Task: estimate the PBEsol on HSE06 geometries result for a Mg-on-Ti substitution in anatase TiO2 (space group I41/amd, no. 141) (charge -1, spin 1/2, about C2v symmetry, nucleus: O with 2 Ti at 2.07 Å and 1 Mg at 2.18 Å, with the most spin) (remark: this charge is never the stable one).
Answer: a_iso(¹⁷O) -26.5 MHz, ¹⁷O dipolar hyperfine coupling T (A∥ = a_iso + 2T) -103 MHz, ¹⁷O quadrupole coupling constant -11.0 MHz and net spin within the atom's Voronoi cell 0.709 electrons

Q: What does r2SCAN on HSE06 geometries give for a Ti-on-Hf substitution in monoclinic HfO2 (charge +1, spin 1/2, about C1 symmetry, nucleus: O with 3 Hf at 2.03 to 2.15 Å, 2.73 Å from the atom with the most spin) (remark: in a test radical the isotropic part was over 25% off the all-electron value)?
A: The a_iso(¹⁷O) is -10.2 MHz and the ¹⁷O dipolar hyperfine coupling T (A∥ = a_iso + 2T) is -9.59 MHz.

Task: estimate the DD-PBE0 on HSE06 geometries result for a N-on-O substitution next to a N-on-O substitution in bixbyite In2O3 (charge +3, spin 1/2, about C1 symmetry, nucleus: O with 4 In at 2.12 to 2.23 Å, 2.82 Å from the atom with the most spin).
Answer: a_iso(¹⁷O) -0.39 MHz, ¹⁷O dipolar hyperfine coupling T (A∥ = a_iso + 2T) -4.05 MHz, ¹⁷O quadrupole coupling constant -1.75 MHz and net spin within the atom's Voronoi cell 0.023 electrons

Task: estimate the r2SCAN on HSE06 geometries result for a N-on-O substitution in HfZrO4 (space group Pc, no. 7) (polar orthorhombic phase, Hf and Zr in alternate (001) planes, charge 0, spin 1/2, on the O site with 2 Hf and 1 Zr at a mean 2.11 Å, about C1 symmetry, nucleus: O with 2 Zr at 2.03 to 2.15 Å and 1 Hf at 2.13 Å, 2.82 Å from the atom with the most spin) (remark: this charge is never the stable one; in a test radical the isotropic part was over 25% off the all-electron value).
Answer: a_iso(¹⁷O) -10.4 MHz and ¹⁷O dipolar hyperfine coupling T (A∥ = a_iso + 2T) -4.46 MHz

Q: What does r2SCAN on HSE06 geometries give for a vacancy of O in wurtzite ZnO (space group P63mc) (charge +1, spin 1/2, about C3v symmetry, nucleus: O with 4 Zn at 1.97 Å, 4.9 Å from the atom with the most spin, mean of 6 alike) (remark: this charge is never the stable one; in a test radical the isotropic part was over 25% off the all-electron value)?
A: The a_iso(¹⁷O) is -1.55 MHz and the ¹⁷O dipolar hyperfine coupling T (A∥ = a_iso + 2T) is -0.28 MHz.

Q: What does PBEsol on HSE06 geometries give for an Al vacancy next to a H interstitial defect in corundum (Al2O3) (charge -1, spin 1/2, about C1 symmetry, nucleus: O with 3 Al at 1.87 to 1.94 Å, with the most spin)?
A: The a_iso(¹⁷O) is -24.1 MHz, the ¹⁷O dipolar hyperfine coupling T (A∥ = a_iso + 2T) is -83.1 MHz, the ¹⁷O quadrupole coupling constant is -7.93 MHz and the net spin within the atom's Voronoi cell is 0.537 electrons.

Task: estimate the PBEsol on HSE06 geometries result for Mg on Si's site next to interstitial H in alpha-quartz SiO2 (space group P3221) (charge 0, spin 1/2, about C1 symmetry, nucleus: O with 2 Si at 1.61 to 1.62 Å, 5.06 Å from the atom with the most spin).
Answer: a_iso(¹⁷O) -4.76 MHz, ¹⁷O dipolar hyperfine coupling T (A∥ = a_iso + 2T) -8.76 MHz, ¹⁷O quadrupole coupling constant -4.74 MHz and net spin within the atom's Voronoi cell 0.052 electrons

Task: estimate the DFT-HSE06 result for a S-on-O substitution in InGaZnO4 (space group P2/m, no. 10) (Ga and Zn ordered in rows, charge +3, spin 1/2, on the O site with 3 In and 1 Zn at a mean 2.12 Å, about C1 symmetry, nucleus: O with 1 S at 1.63 Å, 1 Ga at 1.98 Å and 1 Zn at 2.19 Å, 1.63 Å from the atom with the most spin) (remark: this charge is never the stable one).
Answer: a_iso(¹⁷O) -8.78 MHz, ¹⁷O dipolar hyperfine coupling T (A∥ = a_iso + 2T) -13.9 MHz, ¹⁷O quadrupole coupling constant -10.1 MHz, EFG asymmetry parameter η 0.23, net spin within the atom's Voronoi cell 0.071 electrons and s-projected spin magnetization within the atom's PAW sphere 0.001 electrons

Q: What does r2SCAN on HSE06 geometries give for an oxygen–strontium divacancy in tetragonal SrTiO3 (space group I4/mcm, no. 140) (charge +1, spin 1/2, on the O site with 4 Sr and 2 Ti at a mean 2.49 Å, about C1 symmetry, nucleus: O with 2 Ti at 1.87 to 1.94 Å and 3 Sr at 2.77 to 2.84 Å, 2.68 Å from the atom with the most spin) (remark: this charge is never the stable one; some of the distortion may be the host's own; in a test radical the isotropic part was over 25% off the all-electron value)?
A: The a_iso(¹⁷O) is -3.01 MHz and the ¹⁷O dipolar hyperfine coupling T (A∥ = a_iso + 2T) is -3.70 MHz.

Task: estimate the r2SCAN on HSE06 geometries result for interstitial H in Si2N2O (space group Cmc21) (charge 0, spin 1/2, about Cs symmetry, nucleus: O with 2 Si at 1.62 to 1.63 Å, 2.81 Å from the atom with the most spin) (remark: this charge is never the stable one; in a test radical the isotropic part was over 25% off the all-electron value).
Answer: a_iso(¹⁷O) -0.70 MHz and ¹⁷O dipolar hyperfine coupling T (A∥ = a_iso + 2T) -1.16 MHz

Q: What does DD-PBE0 on HSE06 geometries give for a Hf vacancy next to a H interstitial defect in zircon-type HfSiO4 (charge 0, spin 1/2, about C1 symmetry, nucleus: O with 1 Si at 1.70 Å and 1 Hf at 2.40 Å, with the most spin) (remark: this charge is never the stable one)?
A: The a_iso(¹⁷O) is -41.9 MHz, the ¹⁷O dipolar hyperfine coupling T (A∥ = a_iso + 2T) is -132 MHz, the ¹⁷O quadrupole coupling constant is -15.0 MHz and the net spin within the atom's Voronoi cell is 0.899 electrons.

Task: estimate the DFT-HSE06 result for a C interstitial defect in monoclinic Ga2O3 (charge +3, spin 1/2, about Cs symmetry, nucleus: O with 1 C at 1.35 Å and 1 Ga at 1.96 Å, 1.35 Å from the atom with the most spin) (remark: this charge is never the stable one).
Answer: a_iso(¹⁷O) -48.8 MHz, ¹⁷O dipolar hyperfine coupling T (A∥ = a_iso + 2T) -11.6 MHz, ¹⁷O quadrupole coupling constant -7.20 MHz, EFG asymmetry parameter η 0.83, net spin within the atom's Voronoi cell 0.066 electrons and s-projected spin magnetization within the atom's PAW sphere 0.005 electrons

Task: estimate the r2SCAN on HSE06 geometries result for Ge on Zr's site in monoclinic ZrO2 (space group P21/c) (charge +1, spin 1/2, about C1 symmetry, nucleus: O with 3 Zr at 2.06 to 2.15 Å, 2.62 Å from the atom with the most spin) (remark: in a test radical the isotropic part was over 25% off the all-electron value).
Answer: a_iso(¹⁷O) -14.8 MHz and ¹⁷O dipolar hyperfine coupling T (A∥ = a_iso + 2T) -15.0 MHz

Task: estimate the PBEsol on HSE06 geometries result for a B-on-Ge substitution in alpha-quartz GeO2 (space group P3121, no. 152) (charge +1, spin 1, about C1 symmetry, nucleus: O with 1 B at 1.44 Å and 1 Ge at 1.81 Å, 2.41 Å from the atom with the most spin) (remark: a lower, rearranged state exists).
Answer: a_iso(¹⁷O) -8.36 MHz, ¹⁷O dipolar hyperfine coupling T (A∥ = a_iso + 2T) -18.8 MHz and net spin within the atom's Voronoi cell 0.435 electrons

Task: estimate the DFT-HSE06 result for P on O's site in MgO (space group Fm-3m) (charge +2, spin 1/2, about C2 symmetry, nucleus: O with 6 Mg at 2.09 to 2.20 Å, 2.81 Å from the atom with the most spin, mean of 2 alike) (remark: this charge is never the stable one).
Answer: a_iso(¹⁷O) -15.8 MHz, ¹⁷O dipolar hyperfine coupling T (A∥ = a_iso + 2T) -8.54 MHz, ¹⁷O quadrupole coupling constant 1.03 MHz, EFG asymmetry parameter η 0.71, net spin within the atom's Voronoi cell 0.051 electrons and s-projected spin magnetization within the atom's PAW sphere 0.002 electrons

Q: What does DD-PBE0 on HSE06 geometries give for a Mg-on-Sn substitution in rutile SnO2 (space group P42/mnm, no. 136) (charge 0, spin 1, about C2v symmetry, nucleus: O with 2 Sn at 2.03 Å and 1 Mg at 2.07 Å, 2.89 Å from the atom with the most spin, mean of 2 alike)?
A: The a_iso(¹⁷O) is -3.77 MHz, the ¹⁷O dipolar hyperfine coupling T (A∥ = a_iso + 2T) is -2.64 MHz, the ¹⁷O quadrupole coupling constant is 5.55 MHz and the net spin within the atom's Voronoi cell is 0.040 electrons.